When BiInSb2Te6 in Cm, No. 8 is calculated with PBE+D3(BJ), the smallest first-neighbour distance of antimony is 2.941 angstrom and the maximum first-shell bond length around antimony is 3.232 angstrom.